Simulation summary

* SrEuAg₂Cu₂Ge₄ (C222, No. 21): PBEsol formation energy -0.4 eV/atom
* Mn2Al2Si (P-3m1): r2SCAN formation energy -0.2 eV/atom
* AuBiAs (P213): r2SCAN formation energy 0.0 eV/atom
* TaGeBi (P4/nmm, No. 129): PET-OMat-S (machine-learned potential) formation energy 0.1 eV/atom